Task: estimate the MACE-MPA-0 (machine-learned potential) result for V2Co3NiSi6 (R3m).
Answer: bulk modulus 155 GPa

Task: estimate the GGA-PBEsol result for Ge2C (C2221).
Answer: bulk modulus 111 GPa

Task: estimate the PET-OMAD-S+D3(BJ) (machine-learned potential) result for CdHfN2 (P3m1).
Answer: bulk modulus 187 GPa

Q: What does GGA-PBEsol give for L10 VRh?
A: The bulk modulus is 259 GPa.

Q: What does EAM (force field) give for Pt3Ag5 (Cmmm)?
A: The bulk modulus is 146 GPa.

Task: estimate the SevenNet-l3i5 (machine-learned potential) result for Ta2Ni2AlIn (P-4m2).
Answer: bulk modulus 132 GPa

Q: What does GGA-PBEsol give for Nb5Pt (C2/m)?
A: The bulk modulus is 207 GPa.

Q: What does MACE-MPA-0 (machine-learned potential) give for Sc4PtNi2Sn (R-3m)?
A: The bulk modulus is 92 GPa.

Task: estimate the WC result for Sn5Si3 (P-4m2).
Answer: bulk modulus 54 GPa

Task: estimate the SevenNet-0 (machine-learned potential) result for K2CdSi (Cmcm).
Answer: bulk modulus 18 GPa

Q: What does DFT-LDA give for Fe2Co3MnNi2 (Cmmm) (remark: not the ground state; doubtful)?
A: The bulk modulus is 245 GPa.

Task: estimate the PET-OMAD-S (machine-learned potential) result for Ag2CdSnSSe3 (Aem2).
Answer: bulk modulus 51 GPa